Computed values

r²SCAN run on VNbO5 [#129] finished: density = 3.96 g cm⁻³, E_compound − E_competing phases = 8 meV per atom, crystal binding energy relative to isolated atoms = 6.33 eV per atom
r²SCAN run on Zn2SiO4 [#122] finished: density = 4.67 g cm⁻³, E_compound − E_competing phases = 16 meV per atom, crystal binding energy relative to isolated atoms = 4.96 eV per atom; vs experiment: Zn2SiO4 (willemite, R-3): density 3.9 g/cm³
r2SCAN+rVV10 run on Al2AsP [#115] finished: density = 3.08 g cm⁻³, E_compound − E_competing phases = 6 meV per atom, crystal binding energy relative to isolated atoms = 4.19 eV per atom
r2SCAN+rVV10 run on La6N5 [#12] finished: density = 6.79 g cm⁻³, E_compound − E_competing phases = -4 meV per atom, crystal binding energy relative to isolated atoms = 5.95 eV per atom, density of states at the Fermi energy = 0.31 per eV per atom